Calculated properties

## 4H-SiC, F-vacancy pair (F_C–V_C), on the quasi-cubic site of C and the quasi-cubic site of C, net spin 1 μB at charge 0 and 0 μB at charge -1
r²SCAN results
generalized coordinate change ΔQ, charge states 0/-1: 4.83 amu^½ Å
largest atomic displacement between the 0 and -1 charge states: 0.80 angstrom

## rutile GeO2, Hg replacing Ge (Hg_Ge), net spin 1 μB at charge -1 and 0 μB at charge -2
DD-r²SCAN results
generalized coordinate change ΔQ, charge states -1/-2: 1.17 amu^½ Å
largest atomic displacement between the -1 and -2 charge states: 0.10 angstrom

## β-Ga2O3 (space group C2/m), S on O's site, on the O site with 3 Ga neighbours at a mean 1.91 Å, net spin 1 μB at charge +1 and 0 μB at charge 0
r²SCAN results
remark: one charge is never the lowest (negative U)
generalized coordinate change ΔQ, charge states +1/0: 2.30 amu^½ Å
largest atomic displacement between the +1 and 0 charge states: 0.17 angstrom

## zinc blende ZnS (space group F-43m, #216), Cu replacing Zn (Cu_Zn), net spin 1 μB at charge 0 and 0 μB at charge -1
DD-r²SCAN results
generalized coordinate change ΔQ, charge states 0/-1: 2.11 amu^½ Å
largest atomic displacement between the 0 and -1 charge states: 0.09 angstrom

## oxygen vacancy (V_O) in the vicinity of the HfSiO4/Si(001) interface, 7.4 Å into the amorphous HfSiO4 from interface 2, the lower (001) face of Si against HfSiO4, at a site bonded to 1 Hf + 1 Si
HSE results
remark: one site in one model; not converged with the cell's size; a lower structure may be missing; this method missed its lab check; includes rebonding
offset ΔQ of the potential energy minima in the configuration coordinate diagram, +2/0: 25.8 amu^½ Å

## BN (space group F-43m), C on N's site, net spin 0 μB at charge +1 and 1 μB at charge 0
HSE results
generalized coordinate change ΔQ, charge states +1/0: 0.94 amu^½ Å
largest atomic displacement between the +1 and 0 charge states: 0.20 angstrom

## monoclinic HfO2, In-H pair (In_Hf–H_i), net spin 0 μB at charge 0 and 1 μB at charge -1
r²SCAN results
remark: one charge is never the lowest (negative U); one charge would lose its carrier to a band
generalized coordinate change ΔQ, charge states 0/-1: 2.01 amu^½ Å
largest atomic displacement between the 0 and -1 charge states: 0.17 angstrom

## rutile SnO2 (space group P42/mnm, #136), Hg replacing Sn (Hg_Sn), net spin 1 μB at charge -1 and 0 μB at charge -2
HISS results
generalized coordinate change ΔQ, charge states -1/-2: 1.75 amu^½ Å
largest atomic displacement between the -1 and -2 charge states: 0.14 angstrom

## anatase (TiO2), N replacing O (N_O), net spin 1 μB at charge +4 and 2 μB at charge +3, in a metastable form at charge +4
HISS results
remark: it has rearranged away from the named sites; one charge is never the lowest (negative U)
generalized coordinate change ΔQ, charge states +4/+3: 5.66 amu^½ Å
largest atomic displacement between the +4 and +3 charge states: 0.91 angstrom

## zinc-blende InP (space group F-43m), Pd on In's site, net spin 3 μB at charge 0 and 2 μB at charge -1
r²SCAN results
remark: the spin is unsure
generalized coordinate change ΔQ, charge states 0/-1: 2.61 amu^½ Å
largest atomic displacement between the 0 and -1 charge states: 0.10 angstrom

## N vacancy near the interface of SiO2 on Si3N4 (model 2), 6.3 Å into the amorphous Si3N4 from interface 2, at a site bonded to 3 Si
HSE results
remark: one site in one model; the glass itself may hold the carrier; the defect moves or rebonds away from this site; not converged with the cell's size; this method missed its lab check; includes rebonding
offset ΔQ of the potential energy minima in the configuration coordinate diagram, -1/-3: 7.9 amu^½ Å

## ZrHfO4 (space group Pc, #7), Rh replacing Hf (Rh_Hf), net spin 0 μB at charge -3 and 1 μB at charge -4, in a metastable form at charge -3
HISS results
remark: it has rearranged away from the named sites; one charge is never the lowest (negative U)
generalized coordinate change ΔQ, charge states -3/-4: 4.32 amu^½ Å
largest atomic displacement between the -3 and -4 charge states: 0.53 angstrom

## α-quartz SiO2 (space group P3221, #154), F-H pair (F_O–H_i), net spin 0 μB at charge +2 and 1 μB at charge +1, in a metastable form at charge +1
DD-r²SCAN results
remark: one charge is never the lowest (negative U); the pair isn't bound at some charges
generalized coordinate change ΔQ, charge states +2/+1: 9.95 amu^½ Å
largest atomic displacement between the +2 and +1 charge states: 0.76 angstrom

## an O vacancy near the interface of SiO2 on GaN(1-100), 3.9 Å into the amorphous SiO2 from interface 1, at a site bonded to 2 Si
HSE results
remark: one site in one model; this method missed its lab check; includes rebonding
offset ΔQ of the potential energy minima in the configuration coordinate diagram, +2/0: 12.8 amu^½ Å

## wurtzite GaN, In-N pair (In_Ga–N_i), net spin 1 μB at charge 0 and 0 μB at charge -1
r²SCAN results
remark: the pair isn't bound at some charges
generalized coordinate change ΔQ, charge states 0/-1: 2.38 amu^½ Å
largest atomic displacement between the 0 and -1 charge states: 0.23 angstrom

## diamond cubic Si, As-Si pair (As_Si–Si_i), net spin 1 μB at charge 0 and 0 μB at charge -1
HISS results
remark: it has rearranged away from the named sites
generalized coordinate change ΔQ, charge states 0/-1: 5.45 amu^½ Å
largest atomic displacement between the 0 and -1 charge states: 0.60 angstrom